Calculated properties

interstitial O at the 31° (-5 -3 4)/(-3 2 1) asymmetric grain boundary in θ-CuAl2, rank 3 among 88 sites, lowest MLIP energy first, solute density 0.91 nm⁻² by DFT-r2SCAN → shortest O-Al distance 1.84 Å, Voronoi volume of the O solute 10.8 Å³